crystal & symmetry & case & method & result \\
\hline
Nb2Cr2CN & P21/m & - & MACE-MPA-0 (machine-learned potential) & wavenumber of the lowest-lying optical phonon at the Brillouin zone centre (negative if imaginary) 132.7 1/cm \\
Sc3Ga2N5 & I4/mmm & (110) surface, 4.4 Å film & DFT-PBEsol & conduction band minimum below the vacuum level 3.37 eV \\